| compound | space group | case | method | remark | result |
|---|---|---|---|---|---|
| amorphous Al2O3/amorphous InGaZnO4 heterostructure | - | O atom (bonded to 1 H at 0.97 Å and 2 In at 2.15 to 2.22 Å; bonded to the added H; 6.9 Å into the amorphous InGaZnO4 from the interface) at W on Ga's site with added H (charge +4; 6.7 Å into the amorphous InGaZnO4 from the interface) in a stack | r2SCAN ΔSCF on HSE06 geometries | atoms' shifts narrowly missed their lab check; one small model of the interface; includes a wider rearrangement of the stack | O 1s XPS peak shift toward higher binding energy from the average position inside the amorphous InGaZnO4 before the defect is introduced 2.07 eV |
| In-Zn-O in the amorphous phase (In:Zn at. ratio 2:1) | - | O atom (of a hydroxyl; neighbours In at 2.11 Å (which has 5 O), In at 2.28 Å (6 O); H at 0.994 Å; 0.99 Å from the defect) at interstitial H (charge +1; as a hydroxyl; nearest metals Zn at 2.5 Å, In at 2.6 Å, In at 2.6 Å, Zn at 2.7 Å and In at 2.8 Å) | LAK ΔSCF on r2SCAN geometries | a learned potential made the glass; without the cell's charged background, about 0.2 eV higher per unit of positive charge | O 1s XPS binding energy shift vs. the mean over O atoms in the defect-free film 1.33 eV |
| rhombohedral perovskite LaAlO3 | - | Hf_Al-H_i pair, charge 0, atom: O with 1 Al at 1.85 Å, 1 Hf at 2.07 Å and 3 La at 2.33 to 3.12 Å, 2.1 Å from the defect | r2SCAN ΔSCF | such values missed their lab check | O 1s BE shift vs. pristine crystal -0.24 eV; initial-state O 1s binding-energy shift with respect to the pristine crystal -0.12 eV; ΔE_B(O 1s) due to final-state effects (vs. the pristine host) -0.12 eV |
| amorphous Al2O3 on amorphous In3GaZn2O8 | - | O atom (bonded to 2 Al at 1.79 to 1.80 Å and 1 Ga at 1.90 Å; 1.3 Å into the amorphous Al2O3 from the interface) in a stack | PBEsol ΔSCF on HSE06 geometries | atoms' shifts narrowly missed their lab check; one small model of the interface | ΔE_B(O 1s) referenced to the average line position inside the a-Al2O3 layer 0.33 eV; O 1s BE shift due to initial-state effects, relative to the average BE inside the a-Al2O3 layer 0.63 eV; ΔBE(O 1s) from final-state screening (vs. a-Al2O3 interior average) -0.30 eV |
| Ga-Zn-O in the amorphous phase (Ga:Zn at. ratio 1:2) | - | O atom (neighbours Ga at 1.89 Å (which has 4 O), Zn at 2.00 Å (4 O), Zn at 2.04 Å (3 O), Zn at 2.11 Å (5 O); 2.8 Å from the defect) at an O vacancy (charge +2; the missing O was bonded to 1 Ga and 3 Zn; nearest metals Zn at 2.1 Å, Zn at 2.3 Å, Zn at 2.5 Å, Ga at 3.1 Å and Zn at 3.3 Å) | HSE06 ΔSCF on r2SCAN geometries | not checked against measurements; a learned potential made the glass; includes a lasting rearrangement of the glass; without the cell's charged background, about 0.2 eV higher per unit of positive charge | O 1s XPS binding energy shift vs. the mean over O atoms in the defect-free film 0.20 eV |
| amorphous Al2O3 on β-Ga2O3(-201) | - | O atom (bonded to 3 Ga at 1.89 to 1.93 Å; 2.5 Å from the defect's centre; 6.1 Å into the β-Ga2O3 from the other interface) at an O vacancy (charge +2; 6.0 Å into the β-Ga2O3 from the interface) in a stack | HSE06 ΔSCF | atoms' shifts narrowly missed their lab check; one small model of the interface; the glass has partly ordered | defect-induced shift in the O 1s binding energy of the same atom 0.97 eV |
| m-HfO2(001) on a-SiO2 | - | O atom (bonded to 3 Hf at 2.01 to 2.09 Å; 2.4 Å from the defect's centre; 3.3 Å into the monoclinic HfO2 from the interface) at an O vacancy (charge 0; 2.5 Å into the monoclinic HfO2 from the interface) in a stack | PBEsol ΔSCF on HSE06 geometries | atoms' shifts narrowly missed their lab check; one small model of the interface | ΔBE of O 1s (reference: mean line inside monoclinic HfO2, defect absent) -0.20 eV; initial-state binding-energy shift ΔE_init of O 1s w.r.t. the interior average of pristine monoclinic-phase HfO2 -0.17 eV; final-state contribution to the O 1s core-level shift relative to the average line inside defect-free monoclinic HfO2 -0.03 eV |
| monoclinic-phase HfO2(010) capacitor with Mo(110) electrodes and 5.6 excess O atoms per nm² | - | O atom (bonded to 1 Hf at 1.97 Å and 2 Mo at 2.03 to 2.09 Å; 3.4 Å from the defect's centre; 1.3 Å outside the electrode's outer plane) at Y on Hf's site (3.0 Å into the monoclinic HfO2(010) from the electrode's outer plane) in a stack | LAK ΔSCF on r2SCAN geometries | atoms' shifts narrowly missed their lab check; one small model of the interface; atoms move off their sites; the shift's zero is unsure by a few tenths of an eV | oxygen 1s core-electron binding energy relative to its average between 3 and 5.5 Å from the metal in defect-free monoclinic HfO2(010) -0.28 eV |
| amorphous ZrO2 on amorphous SiO2 | - | O atom (bonded to 1 Si at 1.60 Å and 1 Zr at 2.00 Å with an angle of 102°; 2.3 Å from the defect's centre; 1.4 Å into the amorphous SiO2 from the interface) at interstitial H (charge -1; 2.5 Å into the amorphous SiO2 from the interface) in a stack | PBEsol ΔSCF on HSE06 geometries | atoms' shifts narrowly missed their lab check; one small model of the interface | defect-induced shift in the O 1s binding energy of the same atom -0.23 eV; initial-state contribution to the O 1s core-level shift relative to the same atom without the defect -0.25 eV; final-state (screening) contribution to the O 1s binding energy shift relative to the same atom in the defect-free structure 0.02 eV |
| o-Hf0.5Zr0.5O2(100)/a-SiO2 heterostructure | - | O atom (bonded to 2 Si at 1.61 to 1.62 Å with an angle of 132°; 2.2 Å from the defect's centre; 5.7 Å into the amorphous SiO2 from the other interface) at an O vacancy (charge 0; 5.8 Å into the amorphous SiO2 from the interface) in a stack | PBEsol ΔSCF on HSE06 geometries | atoms' shifts narrowly missed their lab check; one small model of the interface; the alloy is an ordered stand-in | defect-induced shift in the O 1s binding energy of the same atom -0.11 eV; initial-state contribution to the O 1s core-level shift relative to the same atom without the defect 0.07 eV; final-state (screening) contribution to the O 1s binding energy shift relative to the same atom in the defect-free structure -0.18 eV |
| In-Ga-O in the amorphous phase (In:Ga at. ratio 1:2) | - | hydroxyl's O at an O vacancy holding two H (charge +2) | LAK ΔSCF on r2SCAN geometries | a learned potential made the glass; without the cell's charged background, about 0.2 eV higher per unit of positive charge; some sites aren't minima in HSE06; some sites include a lasting rearrangement of the glass | mean O 1s binding energy of 8 sites minus that of all O atoms in the defect-free film 1.38 eV; O 1s BE shift vs. the defect-free film's O mean (lowest of 8 sites) 0.82 eV; highest of 8 site-resolved oxygen 1s binding-energy shifts, with the oxygen mean in the defect-free film taken as zero 2.08 eV |
| In-Zn-O in the amorphous phase (In:Zn at. ratio 1:2) | - | O atom (neighbours In at 2.08 Å (which has 5 O), In at 2.15 Å (6 O), In at 2.16 Å (6 O); 2.51 Å from the defect) at interstitial H (charge -1; as H on metal; nearest metals In at 1.9 Å, Zn at 2.0 Å, In at 2.2 Å, In at 3.2 Å and In at 3.2 Å) | HSE06 ΔSCF on r2SCAN geometries | not checked against measurements; a learned potential made the glass; usually not the lowest form at this charge; without the cell's charged background, about 0.2 eV higher per unit of positive charge | O 1s XPS binding energy shift vs. the mean over O atoms in the defect-free film -1.07 eV |
| monoclinic HfO2 | P21/c | Si on Hf's site next to Ta on Hf's site, charge +1, atom: O with 1 Si at 1.70 Å and 3 Hf at 2.37 to 2.79 Å, 1.7 Å from the defect | HSE06 ΔSCF on r2SCAN geometries | such values missed their lab check | ΔE_B(O 1s) relative to the same site in the perfect lattice 0.53 eV; O 1s core-level binding energy shift relative to the average over O sites in the perfect crystal 0.79 eV |
| bixbyite (Ia-3) Y2O3 with a hydroxylated (111) face carrying bridging OH at an areal density of 3.1 nm⁻² | - | O atom (in CHO2; bonded to C, and to 2 Y of the surface) of reacted HCOOH (split into CHO2 (on Y) and H (on O)), adsorbate coverage of 0.52 per nm² | PBEsol ΔSCF on r2SCAN+rVV10 geometries | not checked against measurements; other products may be lower | O 1s binding energy minus that of O bonded to C in gaseous HCOOH -2.82 eV |
| amorphous Al2O3 between Mo(110) electrodes with 6.2 more O per nm² | - | added O atom (bonded to 1 Al at 1.86 Å and 3 Mo at 2.08 to 2.19 Å; 1.1 Å outside the electrode's outer plane) at interstitial O (1.1 Å outside the electrode's outer plane) in a stack | LAK ΔSCF on r2SCAN geometries | atoms' shifts narrowly missed their lab check; one small model of the interface; the stack has a lower, rebuilt form; the shift's zero is unsure by a few tenths of an eV | E_B(O 1s) − ⟨E_B⟩(O 1s in defect-free amorphous Al2O3, 3–5.5 Å from the metal) -1.43 eV |
| amorphous InGaZnO_x (In/Ga/Zn molar ratio 5/1/6) | - | O atom (neighbours Ga at 1.85 Å (which has 4 O), Zn at 2.10 Å (4 O), Zn at 2.11 Å (4 O), In at 2.48 Å (6 O); 1.64 Å from the defect) at an O vacancy (charge +2; the missing O was bonded to 1 In, 1 Ga and 2 Zn; nearest metals Zn at 1.9 Å, Zn at 2.2 Å, Ga at 2.4 Å, In at 2.6 Å and Zn at 3.1 Å) | LAK ΔSCF on r2SCAN geometries | not checked against measurements; a learned potential made the glass; without the cell's charged background, about 0.2 eV higher per unit of positive charge | O 1s XPS binding energy shift vs. the mean over O atoms in the defect-free film 0.68 eV |
| Al2O3 on (001)-oriented Ge | - | O atom (bonded to 2 Al at 1.88 to 1.93 Å and 1 Ge at 1.89 Å; 3.4 Å from the defect's centre; 1.2 Å into the amorphous Al2O3 from the interface) at a Ge dangling bond (backed by three Ge) with N in place of the Ge (charge 0; 1.1 Å into the Ge from the interface) in a stack | r2SCAN ΔSCF on HSE06 geometries | atoms' shifts narrowly missed their lab check; one small model of the interface | defect-induced shift in the O 1s binding energy of the same atom -0.16 eV |
| h-BN | - | Mg_B-O_N pair, at the measured lattice, charge 0, atom: O with 2 B at 1.41 Å and 1 Mg at 1.92 Å, part of the defect | HSE06 ΔSCF on r2SCAN geometries | such values missed their lab check | O 1s BE shift referenced to the oxygen-on-nitrogen defect with charge +1 -2.98 eV |
| amorphous Al2O3 with 7.2 OH per nm² | - | O atom (bonded to C and Hf, and to Al of the surface) of intact adsorbed Hf(OtBu)4, coverage 0.45 per nm² | HSE06 ΔSCF on r2SCAN+rVV10 geometries | not checked against measurements; one small patch, and a learned potential made the glass; the surface is metastable, as it has a lower form; partly dissociated, with a bond stretched by over 18%; a bond of the surface opens | core-level O 1s binding-energy shift (relative to O bonded to C and Hf in gaseous Hf(OtBu)4) 0.12 eV |
| In-Zn-O in the amorphous phase (In:Zn at. ratio 1:3) | - | O atom (neighbours Zn at 2.01 Å (which has 4 O), Zn at 2.05 Å (4 O), Zn at 2.06 Å (4 O), In at 2.18 Å (5 O)), non-defective cell, melt-quench realization 5 | HSE06 ΔSCF on r2SCAN geometries | not checked against measurements; a learned potential made the glass | O 1s XPS binding energy shift vs. the mean over O atoms in the defect-free film 0.15 eV |
| hydroxylated wurtzite ZnO(0001), with 5.6 bridging OH per nm² | - | O atom (in C9H21O3Ti; bonded to C and Ti; one of 2 alike) of the adsorbed product of the step O-H* + Ti(OiPr)4 → O-Ti(OiPr)3* + iPrOH, coverage 0.92 per nm² | HSE06 ΔSCF on r2SCAN+rVV10 geometries | not checked against measurements; the slab has an unscreened polarization field; the product may have lower forms | O 1s binding energy shift referenced to the O bonded to C and Ti in gas-phase TTIP -3.04 eV |
| pristine Al(111) | - | O atom (bonded to C, and to Al of the surface) of intact adsorbed HCOOH, adsorbate coverage of 0.91 per nm² | RPBE ΔSCF on r2SCAN+rVV10 geometries | not checked against measurements | BE(O 1s) + Φ(adsorbate-free surface) − BE(O 1s, O bonded to C in HCOOH gas) -3.74 eV |
| In-Ga-O in the amorphous phase (In:Ga at. ratio 2:1) | - | O atom (of those within 4 Å) whose 1s level changes most at an O vacancy (charge +2) | r2SCAN ΔSCF | not checked against measurements; a learned potential made the glass; without the cell's charged background, about 0.2 eV higher per unit of positive charge; some sites aren't minima in HSE06; some sites include a lasting rearrangement of the glass | mean O 1s binding energy of 35 sites minus that of all O atoms in the defect-free film 0.28 eV; O 1s BE shift vs. the defect-free film's O mean (lowest of 35 sites) -0.99 eV; highest of 35 site-resolved oxygen 1s binding-energy shifts, with the oxygen mean in the defect-free film taken as zero 1.27 eV; average O 1s binding energy of the 11 sites bonded to 2 In and 1 Ga minus the average for O in the defect-free film 0.16 eV; average O 1s binding energy of the 7 sites bonded to 2 In and 2 Ga minus the average for O in the defect-free film 0.49 eV; site-averaged O 1s CLS in 3-fold indium coordination (5 sites, site BE minus mean O BE in the defect-free film) 0.24 eV |
| amorphous InGaZnO_x (In/Ga/Zn molar ratio 2/1/3) | - | O atom (neighbours Zn at 1.94 Å (which has 5 O), In at 1.98 Å (6 O), In at 2.03 Å (6 O); 2.8 Å from the defect) at interstitial H (charge -1; as H on metal; nearest metals Ga at 1.6 Å, Zn at 1.9 Å, Zn at 3.1 Å, In at 3.2 Å and In at 3.3 Å) | r2SCAN ΔSCF | not checked against measurements; a learned potential made the glass; usually not the lowest form at this charge; includes a lasting rearrangement of the glass; without the cell's charged background, about 0.2 eV higher per unit of positive charge | O 1s XPS binding energy shift vs. the mean over O atoms in the defect-free film -0.71 eV |
| amorphous Ga-Zn oxide (Ga:Zn = 5:1) | - | O atom (neighbours Ga at 1.83 Å (which has 5 O), Ga at 1.90 Å (4 O), Zn at 1.99 Å (4 O); 1.79 Å from the defect) at an O vacancy with one H 3.9 Å away (charge -1; as H on metal; the missing O was bonded to 2 Ga and 2 Zn; the metals nearest to the vacant site are Ga at 1.4 Å, Ga at 1.7 Å, Ga at 2.1 Å, Ga at 3.0 Å and Ga at 3.6 Å) | LAK ΔSCF on r2SCAN geometries | not checked against measurements; a learned potential made the glass; metals trap two of the electrons; without the cell's charged background, about 0.2 eV higher per unit of positive charge | O 1s XPS binding energy shift vs. the mean over O atoms in the defect-free film -1.19 eV |
| reduced-density amorphous InGaZnO4 (ρ = 4.75 g cm⁻³) | - | O atom (of a hydroxyl; neighbours Zn at 1.93 Å (which has 4 O), In at 2.06 Å (5 O); H at 0.972 Å; 0.97 Å from the defect) at interstitial H (charge -1; as a hydroxyl; nearest metals In at 2.5 Å, Zn at 2.7 Å, Zn at 2.7 Å, In at 3.6 Å and Ga at 3.6 Å) | HSE06 ΔSCF on r2SCAN geometries | a learned potential made the glass; metals trap two of the electrons, and in HSE06 such forms are almost never as stable as charge +1; without the cell's charged background, about 0.2 eV higher per unit of positive charge | O 1s XPS binding energy shift vs. the mean over O atoms in the defect-free film 1.04 eV |
| a-Al2O3/bixbyite In2O3(001) | - | O atom (bonded to 3 Al at 1.78 to 2.06 Å; 2.2 Å from the defect's centre; 5.4 Å into the amorphous Al2O3 from the other interface) at interstitial H (charge +1; 4.2 Å into the amorphous Al2O3 from the interface) in a stack | HSE06 ΔSCF | atoms' shifts narrowly missed their lab check; one small model of the interface; includes a wider rearrangement of the stack; includes this model's interface dipole | core-level O 1s binding-energy shift (relative to the mean line inside the bixbyite In2O3 without the defect) 1.44 eV |
| a-SiO2 functionalized with OH at 4.1 groups/nm² | - | O atom (in CH3O3S; bonded to S; one of 2 alike) of the adsorbed product of the step OH* + MeSO3H → O3SMe* + H2O, adsorbate coverage of 0.69 per nm² | PBEsol ΔSCF on r2SCAN+rVV10 geometries | not checked against measurements; one small patch, and a learned potential made the glass; the surface is metastable, as it has a lower form; the product may have lower forms | O 1s binding energy shift relative to O bonded to S in gas-phase methanesulfonic acid -0.31 eV |
| In-Ga-O in the amorphous phase (In:Ga at. ratio 1:1) | - | O atom (of those within 4 Å) whose 1s level changes most at an O vacancy (charge +2) | HSE06 ΔSCF on r2SCAN geometries | not checked against measurements; a learned potential made the glass; without the cell's charged background, about 0.2 eV higher per unit of positive charge; some sites aren't minima in HSE06; some sites include a lasting rearrangement of the glass | average O 1s binding energy of the 9 sites bonded to 3 In and 1 Ga minus the average for O in the defect-free film 0.41 eV; site-averaged O 1s CLS in 4-fold indium coordination (3 sites, site BE minus mean O BE in the defect-free film) 0.20 eV; average O 1s binding energy of the 9 sites bonded to 1 In and 2 Ga minus the average for O in the defect-free film 0.32 eV |
| cubic Sc2O3 | - | Mg_Sc-Zr_Sc pair, charge 0, on the Sc site with 6 O at 2.12 Å and the Sc site with 6 O at 2.08 to 2.16 Å, atom: O with 1 Zr at 2.05 Å, 2 Sc at 2.10 to 2.17 Å and 1 Mg at 2.17 Å, 2.1 Å from the defect | r2SCAN ΔSCF | such values missed their lab check | O 1s BE shift vs. pristine crystal 0.17 eV; initial-state O 1s binding-energy shift with respect to the pristine crystal 0.12 eV; ΔE_B(O 1s) due to final-state effects (vs. the pristine host) 0.05 eV |
| amorphous InGaZnO_x (In/Ga/Zn molar ratio 3/1/2) | - | O atom (neighbours Ga at 1.83 Å (which has 4 O), Zn at 1.90 Å (4 O), In at 2.15 Å (5 O); 3.08 Å from the defect) at interstitial H (charge -1; as H on metal; nearest metals Zn at 1.6 Å, Zn at 1.8 Å, Zn at 3.0 Å, Zn at 3.6 Å and Ga at 3.7 Å) | LAK ΔSCF on r2SCAN geometries | not checked against measurements; a learned potential made the glass; usually not the lowest form at this charge; includes a lasting rearrangement of the glass; without the cell's charged background, about 0.2 eV higher per unit of positive charge | O 1s XPS binding energy shift vs. the mean over O atoms in the defect-free film 0.23 eV |
| SiO2 film on (1-100)-oriented 4H-SiC | - | O atom (bonded to 1 H at 1.00 Å, 1 C at 1.52 Å and 1 Si at 1.84 Å; bonded to the added H; 1.1 Å into the amorphous SiO2 from the interface) at interstitial H (charge +1; 1.3 Å into the amorphous SiO2 from the interface) in a stack | PBEsol ΔSCF on HSE06 geometries | atoms' shifts narrowly missed their lab check; one small model of the interface | defect-induced shift in the O 1s binding energy of the same atom 3.07 eV; initial-state contribution to the O 1s core-level shift relative to the same atom without the defect 2.94 eV; final-state (screening) contribution to the O 1s binding energy shift relative to the same atom in the defect-free structure 0.13 eV |